Computed values

At the MS-B86bl level, tetragonal Co1 Mn1 P2 Sr1 (I-4m2, no. 119) shows a density of states within about 0.2 eV of the Fermi level of 0.500 states/eV per atom. According to rVV10, orthorhombic Pd2 Ta1 (Immm, no. 71) has a density of states within about 0.2 eV of the Fermi level of 0.619 states/eV per atom and a mean Fermi velocity of 4.947 10⁵ m/s. At the LAK level, tetragonal Mg1 Sc1 Ta1 (I4mm, no. 107) shows a density of states within about 0.2 eV of the Fermi level of 0.485 states/eV per atom and a mean Fermi velocity of 2.539 10⁵ m/s. At the HSE06 hybrid DFT level, In5N4As (Imm2) shows a density of states within about 0.2 eV of the Fermi level of 0.063 states/eV per atom. According to HSE06 hybrid DFT, trigonal N2 Ru1 W1 (P3m1, no. 156) (remark: doubtful: it relaxed to a cell whose proportions differ from the given one's by over 8%) has a density of states within about 0.2 eV of the Fermi level of 0.262 states/eV per atom, a mean Fermi velocity of 4.675 10⁵ m/s, a shear modulus (Hill average) of 76.00 GPa, a Young's modulus (Hill average) of 210.3 GPa, an elastic constant C11 of 379.4 GPa and an elastic constant C12 of 225.9 GPa. According to r2SCAN meta-GGA, Rh2B (Pnnm) has a density of states within about 0.2 eV of the Fermi level of 0.787 states/eV per atom, a Drude plasma energy (mean over directions) of 4.753 eV and a resistivity times mean free path, ρλ (mean over directions) of 9.533 10⁻¹⁶ Ω m². According to DFT (PBEsol), hexagonal Sn1 Ti2 (P6_3/mmc, no. 194) has a density of states within about 0.2 eV of the Fermi level of 0.608 states/eV per atom, a shear modulus (Hill average) of 64.84 GPa, a Young's modulus (Hill average) of 165.9 GPa, an elastic constant C11 of 225.8 GPa, an elastic constant C12 of 111.3 GPa and an elastic constant C13 of 46.64 GPa. At the DFT (PBEsol) level, rhombohedral Cs1 Nd1 Se2 (R-3m, no. 166) (fixed CsNdS2 cell) shows a density of states within about 0.2 eV of the Fermi level of 1.590 states/eV per atom, a mean Fermi velocity of 0.676 10⁵ m/s, a spin polarisation near the Fermi level of 100 % and a largest spin moment on one atom of 2.921 μB. At the vdW-DF level, tetragonal C1 Cu1 La2 Ru1 (P4/mmm, no. 123) shows a density of states within about 0.2 eV of the Fermi level of 0.540 states/eV per atom. At the DFT-LDA level, Ca2NiPtIn4 (Amm2) shows a density of states within about 0.2 eV of the Fermi level of 0.424 states/eV per atom. At the DFT (PBEsol) level, tetragonal C3 Ti2 W2 (I4/mmm, no. 139) shows a density of states within about 0.2 eV of the Fermi level of 0.496 states/eV per atom, a shear modulus (Hill average) of 163.3 GPa, a Young's modulus (Hill average) of 409.9 GPa, an elastic constant C11 of 630.9 GPa, an elastic constant C12 of 149.2 GPa and an elastic constant C13 of 121.4 GPa. According to DFT (PBEsol), BaSrHfNbO6 (F-43m) has a density of states within about 0.2 eV of the Fermi level of 0.214 states/eV per atom. At the r2SCAN+rVV10 level, HfTiTe4 (P2/m) shows a density of states within about 0.2 eV of the Fermi level of 0.324 states/eV per atom. According to PBEsol+SOC, tetragonal B1 Co2 Ga2 La1 (P4/mmm, no. 123) has a density of states within about 0.2 eV of the Fermi level of 0.558 states/eV per atom, a largest spin moment on one atom of 0.683 μB and a largest orbital moment on one atom, in size of 0.034 μB. At the HSE06 hybrid DFT level, CuIn5 (P4/mmm) shows a density of states within about 0.2 eV of the Fermi level of 0.382 states/eV per atom. At the vdW-DF3-opt1 level, cubic Ag3 Pd1 (Pm-3m, no. 221) (fixed Ag3Cu cell) (remark: doubtful) shows a density of states within about 0.2 eV of the Fermi level of 0.267 states/eV per atom and a mean Fermi velocity of 9.143 10⁵ m/s. According to DFT (PBEsol), Nb3C2 (P-3m1) has a density of states within about 0.2 eV of the Fermi level of 0.559 states/eV per atom, a Drude plasma energy (mean over directions) of 4.316 eV, a Drude plasma energy (in the basal plane) of 4.855 eV, a Drude plasma energy (along c) of 2.960 eV, a resistivity times mean free path, ρλ (mean over directions) of 11.39 10⁻¹⁶ Ω m² and a resistivity times mean free path, ρλ (in the basal plane) of 9.286 10⁻¹⁶ Ω m². According to DFT-LDA, monoclinic Al3 Co2 Ni1 (C2/m, no. 12) ((001)-plane biaxial strain: -4.5%, cell clamped out of plane) has a density of states within about 0.2 eV of the Fermi level of 0.377 states/eV per atom. At the DFT (PBEsol) level, rhombohedral Au3 In1 Sc4 (R-3m, no. 166) ((10-10)-plane biaxial strain: +2%, cell clamped out of plane) shows a density of states within about 0.2 eV of the Fermi level of 0.837 states/eV per atom, an energy relative to the unstrained cell of 10.88 meV/atom and a mean in-plane stress, positive in tension of 4.180 GPa. At the DFT (PBEsol) level, TiAuAl (I4mm) shows a density of states within about 0.2 eV of the Fermi level of 0.549 states/eV per atom, a mean Fermi velocity of 3.964 10⁵ m/s, a shear modulus (Hill average) of 61.43 GPa, a Young's modulus (Hill average) of 161.0 GPa, an elastic constant C11 of 199.3 GPa and an elastic constant C12 of 102.0 GPa. At the WC level, cubic Hf1 Ni1 Pt1 Zn1 (F-43m, no. 216) ((111) biaxial strain, ε = +2%) shows a density of states within about 0.2 eV of the Fermi level of 0.576 states/eV per atom and a mean Fermi velocity of 5.085 10⁵ m/s. According to optB88-vdW, orthorhombic Ta1 V5 (Cmmm, no. 65) (fixed TaW5 cell) has a density of states within about 0.2 eV of the Fermi level of 2.005 states/eV per atom. At the MS0 level, tetragonal ordered Ta0.5Nb0.5Mo3 (P4/mmm, no. 123) shows a density of states within about 0.2 eV of the Fermi level of 0.478 states/eV per atom. At the DFT-LDA level, orthorhombic N1 Ti4 (Cmmm, no. 65) shows a density of states within about 0.2 eV of the Fermi level of 0.734 states/eV per atom. At the LDA+SOC level, hexagonal C1 Ge1 Pb2 (P6_3mc, no. 186) shows a density of states within about 0.2 eV of the Fermi level of 0.327 states/eV per atom. At the r2SCAN meta-GGA level, cubic ordered VW0.5Mo0.5 (Fm-3m, no. 225) (under 1.5 GPa pressure) shows a density of states within about 0.2 eV of the Fermi level of 0.760 states/eV per atom and a mean Fermi velocity of 5.982 10⁵ m/s. At the vdW-DF-cx level, orthorhombic Ag3 Au1 La2 (Pmm2, no. 25) (under 1 GPa pressure) shows a density of states within about 0.2 eV of the Fermi level of 0.878 states/eV per atom. According to HSE06 hybrid DFT, tetragonal Ag1 Ga1 Pt2 (P4/mmm, no. 123) has a density of states within about 0.2 eV of the Fermi level of 0.179 states/eV per atom and a mean Fermi velocity of 13.27 10⁵ m/s. At the MS2 level, TiRuAl2 (P4/mmm) shows a density of states within about 0.2 eV of the Fermi level of 0.774 states/eV per atom and a mean Fermi velocity of 3.471 10⁵ m/s. At the HSEsol+SOC level, trigonal In1 Sb1 Sn1 (P3m1, no. 156) shows a density of states within about 0.2 eV of the Fermi level of 0.301 states/eV per atom and a mean Fermi velocity of 10.37 10⁵ m/s. According to WC, orthorhombic C1 N3 Nb4 (Cmm2, no. 35) has a density of states within about 0.2 eV of the Fermi level of 0.407 states/eV per atom. According to DFT (PBEsol), cubic Ca1 La1 Zn2 (Fm-3m, no. 225) has a density of states within about 0.2 eV of the Fermi level of 0.728 states/eV per atom, a Drude plasma energy (mean over directions) of 4.509 eV and a resistivity times mean free path, ρλ (mean over directions) of 13.20 10⁻¹⁶ Ω m².